{"compound": "S2 Sb1 Te3 Y6", "space_group": "C2/m", "system": "(010) face, d_slab = 18.5 Å", "method": "r2SCAN+rVV10", "work function [eV]": 2.87}